Calculated properties

vdW-DF-C09 gives orthorhombic HfMnO<sub>2</sub>Br<sub>2</sub> [Pmm2, No. 25] (+3.6% strain applied along the [010] axis) a largest local spin magnetic moment μ<sub>spin</sub> of 4.484 μ_B.

HSE06+D3(BJ) predicts that a two-dimensional (2D) nanosheet of BiAsN<sub>2</sub>F<sub>2</sub> has a calculated VBM–CBM gap of 3.50 eV.

DFT-PBEsol gives L12 Ni<sub>3</sub>Fe [Pm-3m, No. 221] a mass density of 9.074 g/cm^3, a mean distance to the closest neighbouring atom of 2.467 Å, an a-axis length of 3.488 Å and a ⟨d<sub>NN</sub>⟩ (Fe site, 12-fold coordination) of 2.467 Å. Measurements on it find a = 3.552 Å (ordered Cu3Au type).

DFT-PBEsol gives a two-dimensional (2D) nanosheet of BiSbSe<sub>2</sub>Te a conduction band minimum below the vacuum level of 4.78 eV.